When B1 InN (-1.5% (001) biaxial strain) is calculated with DFT (PBE), the density of states within about 0.2 eV of the Fermi level is 0.018 states/eV per atom, the energy relative to the unstrained cell is 5.008 meV/atom and the mean in-plane stress, positive in tension is -4.268 GPa.

When Ni₂Pd₃CoSi₃ [I4̄m2, #119] (at a pressure of 12 GPa) is calculated with r2SCAN meta-GGA, the density of states within about 0.2 eV of the Fermi level is 0.588 states/eV per atom.

When NiPdPtMn [Pmmm, #47] is calculated with WC, the density of states within about 0.2 eV of the Fermi level is 0.937 states/eV per atom, the mean Fermi velocity is 3.047 10⁵ m/s, the spin polarisation near the Fermi level is -2.45 % and the largest spin moment on one atom is 3.602 μB.

When SnGe7 [Cm] (at 2 GPa) is calculated with rSCAN, the density of states within about 0.2 eV of the Fermi level is 0.013 states/eV per atom.

We ran PBE+D3(BJ) on ZrSnTe4 [P2/m] (+1% uniaxial strain along [001]) and found that its density of states within about 0.2 eV of the Fermi level is 0.468 states/eV per atom, its energy relative to the unstrained cell is 0.400 meV/atom and its uniaxial stress, positive in tension is 0.463 GPa.

When Fe₂Sb [P4/nmm, #129] (lattice fixed to that of Fe₂As) is calculated with DFT (PBEsol), the density of states within about 0.2 eV of the Fermi level is 0.943 states/eV per atom, the spin polarisation near the Fermi level is -28.22 % and the largest spin moment on one atom is 1.633 μB.

We ran r2SCAN meta-GGA on rutile NbO2 [P42/mnm] and found that its density of states within about 0.2 eV of the Fermi level is 0.495 states/eV per atom.

When CsCl-type InRh [Pm-3m] is calculated with SCAN, the density of states within about 0.2 eV of the Fermi level is 0.527 states/eV per atom and the mean Fermi velocity is 4.171 10⁵ m/s.

We ran WC on a sheet of MoTiSe₃Te and found that its density of states within about 0.2 eV of the Fermi level is 0.588 states/eV per atom.

When NiPtRu₂ [P4/mmm, #123] ([100] axis strained uniaxially by +2.4%) is calculated with DFT (PBEsol), the density of states within about 0.2 eV of the Fermi level is 1.634 states/eV per atom, the mean Fermi velocity is 3.091 10⁵ m/s, the energy relative to the unstrained cell is 6.730 meV/atom and the uniaxial stress, positive in tension is 7.242 GPa.

When HfPd5 [F-43m] is calculated with DFT-LDA, the density of states within about 0.2 eV of the Fermi level is 0.724 states/eV per atom.

When WNb6 [Fmmm] (+2.4% uniaxial strain along [100], other dimensions held) is calculated with DFT (PBE), the density of states within about 0.2 eV of the Fermi level is 1.185 states/eV per atom.